With r2SCAN meta-GGA, we obtain for an extra Cd atom in organosilicate glass (SiCOH), CH2 bridge fraction 25% (charge +1, Fermi level at mid-gap, mean over cells' lowest sites) (remark: not checked against measurements; the glass is a bond-switching model) an E_sol (ref. bulk Cd) of 2.35 eV and a dissolution energy with respect to a free Cd atom of 1.28 eV. Calculations on H bound to the Ni vacancy in dinickel silicide (Ni2Si) (Pnma) (the lowest of the inequivalent Ni sites, H next to 2 Ni and 1 Si, including the vacancy's formation, H taken from H2 gas, removed Ni referred to the pure element) with r2SCAN+rVV10 on rescaled r2SCAN geometries (remark: not checked against measurements) yield a solution energy E_sol excluding zero-point energy of 1.81 eV and a zero-point-corrected dissolution energy (zero-point term from r²SCAN) of 1.86 eV.